{"formula": "monoclinic sodium azide", "xc": "DFT (PBEsol)", "relative energy vs. the R-3m polymorph [meV/atom]": -0.01}
{"formula": "Cs2K2BeBi2", "sg": "R-3m, #166", "xc": "optB88-vdW", "remark": "doubtful: it includes the strain energy of another functional's geometry", "ΔHf [eV/atom]": -0.36}
{"formula": "HfTeH2", "sg": "R-3m, #166", "xc": "r2SCAN+rVV10", "remark": "without LO-TO splitting", "highest Γ-point phonon frequency [1/cm]": 1290}
{"formula": "ordered Hg0.2Zn0.8Te", "sg": "I-4m2, #119", "xc": "SevenNet-0 (machine-learned potential)", "min. optical phonon freq. at Γ (imag. as negative) [1/cm]": 26.23}
{"formula": "ordered Cd0.25Hg0.75Se0.5Te0.5", "sg": "Cmm2, #35", "xc": "HSE06 hybrid DFT", "calculated E_gap [eV]": 0.16}
{"formula": "TaIrCoAl", "sg": "R3m, #160", "case": "(110) biaxial strain, ε = -3%", "xc": "DFT (PBEsol)", "volume per atom [Å³/atom]": 13.6}
{"formula": "Cs2PdF3Cl", "sg": "Amm2, #38", "xc": "r2SCAN meta-GGA", "ΔHf [eV/atom]": -2.21}
{"formula": "RbZn4P3", "sg": "R-3m", "xc": "PET-OMat-S+D3(BJ) (machine-learned potential)", "ΔHf [eV/atom]": -0.27}
{"formula": "Ir2Cu2Pd", "sg": "R-3m", "xc": "DFT (PBEsol)", "elastic modulus C33 [GPa]": 394.5, "elastic modulus C44 [GPa]": 81.49, "νH": 0.308, "longitudinal sound velocity vl (polycrystalline) [km s⁻¹]": 5.048, "isotropic aggregate VS [km s⁻¹]": 2.657, "elastic-constant Debye temperature TD [K]": 373.8}
{"formula": "TiPtSSe3", "sg": "Pm, #6", "xc": "BEEF-vdW", "Hill shear modulus [GPa]": 13.88, "isotropic Young's modulus in the Voigt–Reuss–Hill (VRH) scheme [GPa]": 34.12, "νH": 0.229}
{"formula": "ordered Ba0.5Sr0.5In0.25Ga0.75Al", "sg": "I4mm, #107", "xc": "DFT (PBEsol)", "volume per atom [Å³/atom]": 26.5}
{"formula": "Zr2MnFeRu4", "sg": "I4/mmm, #139", "xc": "DFT (PBEsol)", "density of states within about 0.2 eV of the Fermi energy [states/eV per atom]": 0.737, "spin polarisation of the electronic states near the Fermi level [%]": 32.87, "Hill shear modulus [GPa]": 95.88, "isotropic Young's modulus in the Voigt–Reuss–Hill (VRH) scheme [GPa]": 249.4, "elastic modulus C11 [GPa]": 319.0, "elastic modulus C12 [GPa]": 138.2}
{"formula": "Cs2KInCl6", "sg": "R-3, #148", "xc": "TPSSh", "calculated E_gap [eV]": 4.84}
{"formula": "inverse Heusler Fe2CoGe", "xc": "DFT (PBEsol)", "volume per atom [Å³/atom]": 11.2}
{"formula": "Al3PAsSb", "sg": "C222_1, #20", "case": "at a pressure of 3 GPa", "xc": "DD-RSH-CAM", "calculated E_gap [eV]": 1.78}
{"formula": "Ti3VAl2C2", "sg": "P3m1, #156", "xc": "optB88-vdW", "remark": "doubtful: it includes the strain energy of another functional's geometry", "ΔHf [eV/atom]": -0.72}